## diamond cubic Si [Fd-3m], B on Si's site next to Sb on Si's site, charge 0, C3v symmetry, local vibrational mode: the 2nd highest of 2
DFT-r2SCAN results
remark: less sure, as it changed much in a smaller cell
proportion of the vibrational mode's kinetic energy localised on the boron of the defect: 0.72
fraction of the mode's kinetic energy on a Si atom 2.08 Å from the defect's B atom (largest fraction among 3 such atoms): 0.06
squared amplitude of the normalized mass-weighted eigenvector on a Si atom 2.08 Å from the defect B, 2nd largest of 3 such values: 0.06
squared amplitude of the normalised mass-weighted eigenvector on a Si atom 2.08 Å from the defect B, 3rd largest of 3 such values: 0.06
angular deviation from ⟨111⟩ of the motion of the boron atom in the defect: 0 deg

## 2H-MoS2 [P63/mmc], N on S's site next to Ta on Mo's site, 2H polytype, at the measured lattice, charge 0, Cs symmetry, local vibrational mode: the 4th highest of 4, mostly of atoms other than the defect's N, in a phonon gap
DFT-r2SCAN results
squared amplitude of the normalized mass-weighted eigenvector on a Ta atom 2.01 Å from the defect N: 0.05

## quartz (SiO2) [P3221], N_O–Mg_Si pair, charge +2, C1 symmetry, local vibrational mode: the only one, mainly a stretch of O-N
DFT-r2SCAN results
remark: may lie within the host's longitudinal optical band
proportion of the vibrational mode's kinetic energy localised on the nitrogen of the defect: 0.45
normalized kinetic energy distribution (KED) weight in the mode for a neighboring O atom 1.28 Å away from the defect's N: 0.39
normalized kinetic energy distribution (KED) weight in the mode for a neighboring O atom 1.60 Å away from the defect's N: 0.02
vibration angle of the defect's N atom with respect to the c-axis: 8 deg

## ZrHfO4 [Pc], H_i–La_Hf pair, polar orthorhombic phase, Hf and Zr in alternate (001) planes, charge 0, C1 symmetry, local vibrational mode: the highest of 2, mainly a stretch of O-H
DFT-r2SCAN results
proportion of the vibrational mode's kinetic energy localised on the hydrogen of the defect: 0.94
normalized kinetic energy distribution (KED) weight in the mode for a neighboring O atom 0.97 Å away from the defect's H: 0.06

## CuAu-type GaInAs2, H_i–Si_Ga pair, In and Ga in alternate (001) planes (the real alloy is mostly random), charge 0, Cs symmetry, local vibrational mode: the 2nd highest of 5, a bend or wag of H across its bond to Si
DFT-r2SCAN results
proportion of the vibrational mode's kinetic energy localised on the hydrogen of the defect: 0.99
vibration angle of the defect's H atom with respect to the c-axis: 90 deg

## 4H-SiC [P63mc], B_i center, 4H polytype, charge +3, C3v symmetry, local vibrational mode: the highest of 2, in a phonon gap
DFT-r2SCAN results
proportion of the vibrational mode's kinetic energy localised on the boron of the defect: 0.19
squared amplitude of the normalized mass-weighted eigenvector on a C atom 1.75 Å from the defect B: 0.07
fraction of the mode's kinetic energy on a Si atom 2.31 Å from the defect's B atom (largest fraction among 3 such atoms): 0.07
squared amplitude of the normalized mass-weighted eigenvector on a Si atom 2.31 Å from the defect B, 2nd largest of 3 such values: 0.06
squared amplitude of the normalised mass-weighted eigenvector on a Si atom 2.31 Å from the defect B, 3rd largest of 3 such values: 0.06

## zinc-blende SiGe [F-43m], interstitial H next to interstitial O, an ordered alloy, charge -1, Cs symmetry, local vibrational mode: the highest of 8, mainly a stretch of Si-H
DFT-r2SCAN results
proportion of the vibrational mode's kinetic energy localised on the hydrogen of the defect: 0.98
angular deviation from ⟨111⟩ of the motion of the hydrogen atom in the defect: 11 deg

## wurtzite GaN [P63mc], B on Ga's site next to a vacancy of Ga, charge -3, C1 symmetry, local vibrational mode: the 5th highest of 6 found about its light atoms, in a phonon gap
DFT-r2SCAN results
remark: the defect has a further local mode, which wasn't calculated; further local modes may be missing
proportion of the vibrational mode's kinetic energy localised on the boron of the defect: 0.27
normalized kinetic energy distribution (KED) weight in the mode for a neighboring N atom 1.73 Å away from the defect's B: 0.17
proportion of the vibrational mode's kinetic energy carried by an N neighbour 1.70 Å away from the B of the defect (greater share of 2 such neighbours): 0.17
proportion of the vibrational mode's kinetic energy carried by an N neighbour 1.70 Å away from the B of the defect (lesser share of 2 such neighbours): 0.13
normalized kinetic energy distribution (KED) weight in the mode for a neighboring N atom 1.51 Å away from the defect's B: 0.04
vibration angle of the defect's B atom with respect to the c-axis: 25 deg

## β-Si3N4, H_i–Ti_Si pair, charge +1, C1 symmetry, local vibrational mode: the 4th highest of 4, mostly of atoms other than the defect's H, in a phonon gap
DFT-r2SCAN results
normalized kinetic energy distribution (KED) weight in the mode for a neighboring N atom 1.07 Å away from the defect's H: 0.53
mode kinetic energy fraction on the larger contributor of 2 nearby Si atoms: 0.09
kinetic energy fraction of the mode localized on a N atom near the defect: 0.08
normalised kinetic energy distribution (KED) weight of the Si atom contributing less to the mode out of 2 nearby: 0.07
proportion of the vibrational mode's kinetic energy localised on the hydrogen of the defect: 0.03
squared amplitude of the normalized mass-weighted eigenvector on a Ti atom 2.27 Å from the defect H: 0.02

## zinc-blende GaP, P_i center, charge +1, Cs symmetry, local vibrational mode: the 5th highest of 6 found about its light atoms, mostly of atoms other than the defect's P, in a phonon gap
DFT-r2SCAN results
remark: further local modes may be missing
fractional contribution to the mode's kinetic energy from one P neighbor 2.19 Å from the defect P (top contributor of 2 such neighbors): 0.33
E_kin(atom)/E_kin(mode) for P at 2.19 Å from the defect P (smaller ratio of 2 such atoms): 0.31
mode kinetic energy fraction on the larger contributor of 2 nearby Ga atoms: 0.04
normalised kinetic energy distribution (KED) weight of the Ga atom contributing less to the mode out of 2 nearby: 0.04

## ZnGaInO4 [P2/m], O_i–Al_Zn pair, Ga and Zn ordered in rows, charge -1, C1 symmetry, local vibrational mode: the highest of 5 found about its light atoms
DFT-r2SCAN results
remark: further local modes may be missing
proportion of the vibrational mode's kinetic energy localised on the oxygen of the defect: 0.64
normalized kinetic energy distribution (KED) weight in the mode for a neighboring O atom 1.78 Å away from the defect's Al: 0.14
kinetic energy fraction of the mode localized on an O atom near the defect: 0.06
proportion of the vibrational mode's kinetic energy localised on the aluminum of the defect: 0.06
normalized kinetic energy distribution (KED) weight in the mode for a neighboring O atom 1.89 Å away from the defect's Al: 0.04
squared amplitude of the normalized mass-weighted eigenvector on a Ga atom 1.79 Å from the defect O: 0.03

## monoclinic HfO2 [P21/c], interstitial H, charge +1, C1 symmetry, local vibrational mode: the highest of 2, mainly a stretch of O-H
DFT-r2SCAN results
proportion of the vibrational mode's kinetic energy localised on the hydrogen of the defect: 0.94
normalized kinetic energy distribution (KED) weight in the mode for a neighboring O atom 0.98 Å away from the defect's H: 0.06

## alpha-Ge, H_i–B_Ge pair, at the measured lattice, charge 0, C3v symmetry, local vibrational mode: the highest of 4, mainly a stretch of B-H
DFT-r2SCAN results
proportion of the vibrational mode's kinetic energy localised on the hydrogen of the defect: 0.97
proportion of the vibrational mode's kinetic energy localised on the boron of the defect: 0.03
angular deviation from ⟨111⟩ of the motion of the hydrogen atom in the defect: 0 deg

## diamond (C), H_i–Al_C pair, charge 0, Cs symmetry, local vibrational mode: the 2nd highest of 2
DFT-r2SCAN results
proportion of the vibrational mode's kinetic energy localised on the hydrogen of the defect: 0.89
squared amplitude of the normalized mass-weighted eigenvector on a C atom 1.10 Å from the defect H: 0.09
normalized kinetic energy distribution (KED) weight in the mode for a neighboring Al atom 1.45 Å away from the defect's H: 0.02
angular deviation from ⟨111⟩ of the motion of the hydrogen atom in the defect: 22 deg

## monoclinic ZrO2, H_i–Ta_Zr pair, charge 0, C1 symmetry, local vibrational mode: the highest of 3, mainly a stretch of Ta-H
DFT-r2SCAN results
proportion of the vibrational mode's kinetic energy localised on the hydrogen of the defect: 0.99

## θ-Al2O3, V_Al–N_O pair, charge +3, at a 3-fold site of O, Cs symmetry, local vibrational mode: the 2nd highest of 2
DFT-r2SCAN results
proportion of the vibrational mode's kinetic energy localised on the nitrogen of the defect: 0.61
proportion of the vibrational mode's kinetic energy carried by an O neighbour 1.33 Å away from the N of the defect (greater share of 2 such neighbours): 0.13
proportion of the vibrational mode's kinetic energy carried by an O neighbour 1.33 Å away from the N of the defect (lesser share of 2 such neighbours): 0.13
normalized kinetic energy distribution (KED) weight in the mode for a neighboring O atom 1.36 Å away from the defect's N: 0.03